First-principles data

formula	symmetry	case	method	result
MgPt2Ga2Ge	P-4m2	-	DFT (r2SCAN)	E_form -0.63 eV/atom
trigonal Pb2Sn	P-3m1	-	DFT (r2SCAN)	mass density 9.81 g/cc; ΔE vs. competing phases 90 meV per atom; cohesive energy 2.88 eV/atom; N(EF) 0.50 per eV per atom
tetragonal SrCdAsF	P4/nmm	temperature: 300	Boltzmann equation in r2SCAN+rVV10	r2SCAN BTE lattice thermal conductivity at 300 K, averaged over x, y and z 2.81 W m⁻¹ K⁻¹
monoclinic silver(I) cyanate	P21/m	-	r2SCAN+D4	total magnetic moment per atom 0.00 μB/atom
SrBi	P63/mmc	compare: mixture	PBEsol against the same mixture	PBEsol energy relative to the mixture of competing phases 23 meV per atom
rhombohedral BiTa2TeSe3	R3m	-	r2SCAN+rVV10	calculated band-gap energy 0.00 eV
trigonal LiRhSeS	P-3m1	temperature: 300, bands: hse06, carriers: holes, doping: 19	perturbation theory (r2SCAN)	high-frequency dielectric constant used as input to AMSET 13.3
rhombohedral La2Si6O15	R-3c	-	DFT (r2SCAN)	volume per atom 13.6 Å^3/atom
Nb12Ge3Sb	Fm-3	-	DFT (r2SCAN)	resistivity ρ at 300 K 187.0 μΩ-cm
rhombohedral Rb2SnGeO3	R3m	-	hybrid DFT (HSE06)	E_form -1.42 eV/atom
SrCaAg2P2	P-3m1	-	r2SCAN+rVV10, averaged at 300 K	direction-averaged hole mass 0.181 m_0
orthorhombic Ba2BiSb2	Immm	-	r2SCAN+rVV10	planar-surface αs 54 %; −ε1/ε2 at 633 nm 0.00; reflectance at 633 nm 47 %; light transmittance τv of a layer of thickness 10 nm under daylight illumination 36 %; polarization-dependent reflectance difference (633 nm) 36 points; middle principal plasma frequency normalised by the highest 0.51
tetragonal zirconium diarsenide	P4/nmm	-	DFT (r2SCAN)	r2SCAN electron-phonon resistivity at 300 K in the lowest-resistivity direction 17.81 μΩ-cm; r2SCAN electrical resistivity anisotropy ratio (max/min) 5.61; resistivity due to phonon scattering at 77 K, calculated with Ziman's formula 3.74 μΩ-cm; r2SCAN relative temperature coefficient of the electron-phonon resistivity, d(ln ρ)/dT, at 300 K 0.362 % per K; r2SCAN Drude scattering time τ at 300 K 7.2 fs; intraband plasma energy at the r2SCAN level 5.27 eV
hexagonal LiMoRh6	P-6m2	-	DFT (r2SCAN)	E_form -0.17 eV/atom
monoclinic NaSbBr2F2	C2/c	-	DFT (r2SCAN)	clamped-ion permittivity ε∞ computed with the r2SCAN functional 3.56
orthorhombic Lu2NiSn6	Cmmm	-	DFT (r2SCAN)	mass density 8.79 g/cc; ΔE vs. competing phases 95 meV per atom; cohesive energy 3.95 eV/atom; N(EF) 0.36 per eV per atom